DFT results

Y2Au2Bi(100) surface in P4/mbm, 3.9 Å film
functional: DFT (PBEsol)
E_vac − E_F: 4.20 eV